Ru<sub>3</sub>IrO<sub>8</sub> [C2/m], neutral vacant oxygen site (VO) (site 3 of 3), supercell size: 24 atoms; DFT-PBE; density of states N(E) averaged over approximately E<sub>F</sub> ± 0.4 eV: 0.637 states/eV per atom
TaNbCN [R3m], neutral carbon-on-nitrogen antisite defect (CN), supercell size: 28 atoms; DFT-PBEsol; density of states N(E) averaged over approximately E<sub>F</sub> ± 0.4 eV: 0.327 states/eV per atom
AuAg9In2 [P4/mmm], Cd substituting for In, 1 in 4; DFT-r2SCAN (remark: doubtful); density of states N(E) averaged over approximately E<sub>F</sub> ± 0.4 eV: 0.261 states/eV per atom
WMoCuAl<sub>5</sub> [P4/mmm]; revPBE; density of states N(E) averaged over approximately E<sub>F</sub> ± 0.4 eV: 0.169 states/eV per atom
SnGeTe2Se2, sheet; WC; density of states N(E) averaged over approximately E<sub>F</sub> ± 0.4 eV: 0.423 states/eV per atom
TiAlO3 [No. 161]; DFT (LDA); density of states N(E) averaged over approximately E<sub>F</sub> ± 0.4 eV: 0.534 states/eV per atom; DOS spin polarization near E<sub>F</sub>: 76.62 %; largest local magnetic moment (spin contribution): 0.670 μB
ordered NiSi<sub>0.75</sub>Ge<sub>0.25</sub> [Pm]; DFT-r2SCAN; density of states N(E) averaged over approximately E<sub>F</sub> ± 0.4 eV: 0.279 states/eV per atom
BaCu<sub>2</sub>As<sub>2</sub> [I4/mmm], antimony incorporated on the arsenic sublattice (SbAs), 1-in-10 replacement; DFT-r2SCAN; density of states N(E) averaged over approximately E<sub>F</sub> ± 0.4 eV: 0.434 states/eV per atom
Hf3Zr4N7 [P-1], F substituting for N (next to 6 Zr), 1 in 14; r2SCAN+D3(BJ)-ATM; density of states N(E) averaged over approximately E<sub>F</sub> ± 0.4 eV: 0.310 states/eV per atom
β-tin silicon; GFN1-xTB (tight binding); density of states N(E) averaged over approximately E<sub>F</sub> ± 0.4 eV: 0.541 states/eV per atom
TaMoS2Se2 [P3m1], neutral Se vacancy (next to 3 Mo), 24-atom cell; PBE+D3(BJ) (remark: doubtful: the average over energy may be far from the value at the Fermi level itself, and can even change the other way); density of states N(E) averaged over approximately E<sub>F</sub> ± 0.4 eV: 0.488 states/eV per atom
pyrite cobalt disulfide, selenium incorporated on the sulfur sublattice (SeS), Se doping level: 6.25%; DFT-PBEsol; density of states N(E) averaged over approximately E<sub>F</sub> ± 0.4 eV: 0.596 states/eV per atom; DOS spin polarization near E<sub>F</sub>: 17.79 %; largest local magnetic moment (spin contribution): 0.750 μB
Sc<sub>2</sub>CuS<sub>3</sub>Se [P-6m2], arsenic incorporated on the selenium sublattice (AsSe), 1-in-4 replacement; DFT (LDA); density of states N(E) averaged over approximately E<sub>F</sub> ± 0.4 eV: 0.462 states/eV per atom; total magnetic moment per cell: 0.000 μB; largest local magnetic moment (spin contribution): 0.000 μB
W<sub>2</sub>PtCuAl<sub>8</sub> [P4/mmm]; SCAN; density of states N(E) averaged over approximately E<sub>F</sub> ± 0.4 eV: 0.179 states/eV per atom
RuNiSi<sub>2</sub> [P4/mmm], palladium incorporated on the ruthenium sublattice (PdRu), 1-in-8 replacement; DFT-PBEsol; density of states N(E) averaged over approximately E<sub>F</sub> ± 0.4 eV: 0.411 states/eV per atom
ordered PtTe<sub>0.5</sub>Se<sub>1.5</sub> [P2/m]; rev-vdW-DF2; density of states N(E) averaged over approximately E<sub>F</sub> ± 0.4 eV: 0.297 states/eV per atom